PET-OMAD-S (machine-learned potential) gives Cd substituting for Mg (14-fold site) in Mg8YZn4 (I4/mmm) (1 in 32) a substitution energy of -0.19 eV.
r²SCAN gives the (11-20) surface of Ag3Al (P-6m2) (5.8 Å film) a mean distance to the nearest neighbour of 2.696 Å, a distance between the film's outermost nuclei of 4.128 Å and a shortest distance between two atoms of 2.652 Å.
r²SCAN gives the Ag2Br4Pb(110) surface (C2/m) (8.5 Å thick) an ionization potential of 6.41 eV.
HSE predicts that the ordered W1.5Mo0.5Cr(101) surface (P4/mmm) (5.8 Å thick) has a work function of 4.27 eV.